DFT results

formula	space group	case	method	remark	result
rhombohedral NiSnF6	R-3	-	DD-r2SCANH	-	maximum spin magnetic moment on a single atom 1.861 μ_B
rhombohedral LiFeHf2O6	R3	lattice fixed to that of LiFeTi2O6	r2SCAN+rVV10	-	maximum spin magnetic moment on a single atom 3.999 μ_B
tetragonal K2MoF5	P4/mmm	-	r2SCAN+SOC	not the ground state	maximum spin magnetic moment on a single atom 2.549 μ_B; magnitude of the largest atomic orbital magnetic moment 0.057 μ_B
CuCl3	C2/m	-2.4% uniaxial strain along [001]	EV93	-	maximum spin magnetic moment on a single atom 0.724 μ_B
KFeO3	R3	-	BEEF-vdW	-	maximum spin magnetic moment on a single atom 2.267 μ_B
cubic NiZrF6	Fm-3m	(001) biaxial strain, ε = +1.5%	DFT-r2SCAN	-	maximum spin magnetic moment on a single atom 1.786 μ_B; E(ε) − E(0) 5.144 meV per atom; mean in-plane normal stress in the tension-positive convention 3.284 GPa
monoclinic CsVS2	C2/c	-	DFT-r2SCAN	-	maximum spin magnetic moment on a single atom 1.742 μ_B
RbRuF6	R-3m	-	SCAN	-	maximum spin magnetic moment on a single atom 2.182 μ_B